Calculated properties

[r²SCAN] amorphous In-Zn oxide (In:Zn = 5:1), O atom (bonded to 4 In; to 5 In without the defect; 3.53 Å from the defect) at an O vacancy holding one H (charge +1; as H on metal; the missing O was bonded to 3 In and 1 Zn; nearest metals In at 2.0 Å, Zn at 2.5 Å, In at 2.6 Å, In at 2.8 Å and In at 3.0 Å) (remark: such values missed their lab check; a learned potential made the glass): ¹⁷O C_Q = -1.85 MHz, EFG tensor asymmetry = 0.46
[LAK on r²SCAN geometries] a-InGaZnO4 (low density, 4.75 g/cc), O atom (bonded to 3 Ga; 3.30 Å from the defect) at interstitial H (charge +1; as a hydroxyl; nearest metals Ga at 2.3 Å, Ga at 2.6 Å, In at 2.7 Å, Ga at 2.9 Å and Ga at 3.1 Å) (remark: such values missed their lab check; a learned potential made the glass; includes a lasting rearrangement of the glass): ¹⁷O C_Q = 5.29 MHz
[HSE06 on r²SCAN geometries] amorphous In-Ga-Zn oxide (In:Ga:Zn = 10:1:1), O atom (bonded to 3 In and 1 Zn; 3.01 Å from the defect) at an O vacancy (charge 0; the missing O was bonded to 3 In; nearest metals In at 1.5 Å, In at 1.9 Å, In at 2.6 Å, In at 3.0 Å and In at 3.5 Å) (remark: such values missed their lab check; a learned potential made the glass): ¹⁷O C_Q = -1.84 MHz
[LAK on r²SCAN geometries] amorphous In-Ga-O with In:Ga = 1:1, O atom (bonded to 2 In and 1 Ga at 1.80 to 2.13 Å), pristine structure from quench run 4 (remark: such values missed their lab check; a learned potential made the glass): ¹⁷O C_Q = 5.11 MHz